DFT results

DFT-r2SCAN predicts that La2Pt4CuSb3 in P-4m2 has a C_abs/V of a small sphere in water (400–700 nm) of 16 μm²/μm³ and a C_abs/V of a small sphere in water (700–1350 nm) of 7.2 μm²/μm³. DFT-r2SCAN gives FeNi2Au in Pmmm a C_abs/V of a small sphere in water (400–700 nm) of 15 μm²/μm³ and a C_abs/V of a small sphere in water (700–1350 nm) of 4.1 μm²/μm³. DFT-r2SCAN gives YZrCu6 in Pmm2 a C_abs/V of a small sphere in water (400–700 nm) of 20 μm²/μm³ and a C_abs/V of a small sphere in water (700–1350 nm) of 5.6 μm²/μm³. DFT-r2SCAN gives Ta5Ru in C2/m a C_abs/V of a small sphere in water (400–700 nm) of 11 μm²/μm³ and a C_abs/V of a small sphere in water (700–1350 nm) of 4.3 μm²/μm³. DFT-r2SCAN predicts that CaHf2N3 in P63/mmc has a C_abs/V of a small sphere in water (400–700 nm) of 19 μm²/μm³ and a C_abs/V of a small sphere in water (700–1350 nm) of 18 μm²/μm³. DFT-r2SCAN gives Nb3Mn in Fm-3m a C_abs/V of a small sphere in water (400–700 nm) of 12 μm²/μm³ and a C_abs/V of a small sphere in water (700–1350 nm) of 2.9 μm²/μm³. DFT-r2SCAN predicts that VWAl in Cmcm has a C_abs/V of a small sphere in water (400–700 nm) of 11 μm²/μm³ and a C_abs/V of a small sphere in water (700–1350 nm) of 4.5 μm²/μm³. DFT-r2SCAN gives Ba4Pd3Au in Pmm2 a C_abs/V of a small sphere in water (400–700 nm) of 20 μm²/μm³ and a C_abs/V of a small sphere in water (700–1350 nm) of 7.6 μm²/μm³.